compound; symmetry; case; theory; remark; density of states within about 0.4 eV of the Fermi level [states/eV per atom]
CuInI4; P-3m1; -2.4% biaxial strain in the (0001) plane; PBE+D3(BJ); doubtful; 0.742